Computed values

CsCl-type iron monoaluminide (110) surface, 8.1 Å slab by GGA-PBE -> magnetic moment 0.70 μB per atom
Hf3ZrTi2N6 (space group P-1), neutral Ti-on-Hf antisite (site 1 of 2), 24-atom cell, from the pure elements by GGA-PBEsol -> formation energy 0.06 eV
scheelite-type BaWO4 (space group I41/a), (001) surface, 9.7 Å film by MACE-MPA-0 (machine-learned potential) -> surface energy 0.41 J/m²
Mo4STe7 (space group #156), Sn incorporated on the Mo sublattice (SnMo) (site 2 of 4), 1/12 substitution by DFT-LDA -> calculated gap between filled and empty levels 0.000 eV